With r²SCAN+rVV10, we obtain for the band of the symmetric Ge-H stretch of GeH2 bonded to Ge (one mode per cell) at the reacting site after the step Ge2H6(g) → Ge2H5* + H* (at neighbouring atoms of two dimers in one row (bare Si and bare Ge)) on clean Si(001)-2×1 (2.4 nm² cell) (remark: the product may have lower forms) a mean length of the bonds involved in the stretch of 1.526 Å and a Cartesian force constant of the bonded pair projected onto the bond axis of 16.4 eV/Å².